First-principles data

crystal; space group; case; theory; remark; result; lab value
Ni5Pb; R32; -; hybrid DFT (HSE06); doubtful; heat of formation 0.07 eV/atom; -
Cd₃MgS₄; #115; -; DFT (r2SCAN); doubtful: two programs disagree under PBEsol; κ_ph ∥ c at room temperature 7.386 W/(m K); -
OsFrF₆; #148; -; HISS; -; magnetic moment per atom 0.38 μB per atom; -
Al₃AuZr₃Si₂; #189; -; vdW-DF3-opt1; -; heat of formation -0.65 eV/atom; -
Au₃Pt; #12; biaxial ε_∥ = -2.4%, (001) plane; DFT (PBEsol); without LO-TO splitting; ω_max(Γ) 180 cm^-1; -
Ge₂SeTe; #160; under uniaxial strain of +3% in the [1-100] direction; r2SCAN+rVV10; -; "E_strain 4.107 meV atom⁻¹; σ (uniaxial, tension positive) 1.610 GPa"; -
Sn₂CdSe₂Te; #156; under biaxial strain of +3% in the (0001) plane, other dimensions fixed; DFT (r2SCAN); -; "E_strain 15.57 meV atom⁻¹; mean in-plane stress (negative in compression) 2.732 GPa"; -
GaIn₃As₃Sb; #6; -; PET-OMat-S (machine-learned potential); -; V/N 29.8 Å^3/atom; -
InGaAlVAs4; Pm; +2.4% uniaxial strain along [100]; DFT (PBEsol); -; wavenumber of the lowest-lying optical phonon at the Brillouin zone centre (negative if imaginary) 39.16 cm^-1; -
HfTiSnPtSe8; P2/m; -; optB86b-vdW; doubtful: it includes the strain energy of another functional's geometry; heat of formation -0.73 eV/atom; -
AuMoZr₂; #225; biaxial ε_∥ = +2%, (001) plane; PET-OMat-S (machine-learned potential); -; wavenumber of the lowest-lying optical phonon at the Brillouin zone centre (negative if imaginary) 116.4 cm^-1; -
Se; #67; -; r2SCAN+D3(BJ); without LO-TO splitting; ω_max(Γ) 395 cm^-1; Se (trigonal, P3121): highest zone-centre phonon 237 cm⁻¹ (A1 Raman)